DFT results

Formula	Symmetry	System	Functional	Remark	Result
Ga₂Te₂Se	Cc, #9	-	r2SCAN+rVV10	-	magnetic moment 0.0 Bohr magnetons per atom
MnCuTlS₂	I4̄m2, #119	-	r2SCAN meta-GGA	-	elastic shear modulus 17 GPa; modulus of elasticity in tension 46 GPa
V₃BaO₈	P2₁/m, #11	temperature: 300, grain: 50	Boltzmann equation in PBEsol	-	mean frequency-normalised phonon broadening at 300 K from Boltzmann transport with the PBEsol functional 6.93 %; relative contribution of phonon coherences to the lattice thermal conductivity at 300 K (BTE, PBEsol) 49.58 %
ZnBe2Se3	Cc	-	r2SCAN meta-GGA	-	κ_ph,a (300 K, r2SCAN BTE) 20.10 W/m·K; phonon thermal conductivity along b at 300 K from r²SCAN Boltzmann transport calculations 17.52 W/m·K; lattice thermal conductivity along the c axis at 300 K (BTE, r2SCAN) 20.32 W/m·K; cutoff MFP giving half of the total lattice thermal conductivity at 300 K by the BTE with the r2SCAN meta-GGA 201.9 nm; isotopically pure average lattice thermal conductivity at 300 K (r2SCAN, BTE) 20.93 W/m·K; four-phonon (4ph) share of scattering among the phonons responsible for heat transport at 300 K from the Peierls–Boltzmann equation in r2SCAN 6.1 %
Al₂Ca₅As₆(120) surface	Pbam, #55	-	r2SCAN+rVV10	perhaps lowered by a distortion	surface formation energy 1.0 J m-2
SnIn₂CdAs₄	I4̄2m, #121	-	HSE06+D3	-	calculated min. direct gap 0.51 eV; calculated band gap with SOC 0.41 eV; crystallographic density D_x 5.80 g/cm3; energy relative to competing phases 2 meV per atom
kyanite (Al2SiO5)	P-1	-	a fit to the RPA's screening (on r2SCAN's bands)	-	screening parameter 1.49 Å⁻¹
Ti2NbBi	P42/mmc	-	r2SCAN meta-GGA	-	crystallographic density D_x 8.73 g/cm3; energy relative to competing phases 80 meV per atom; E_coh per atom 4.61 eV atom⁻¹; total DOS at the Fermi energy 0.73 per eV per atom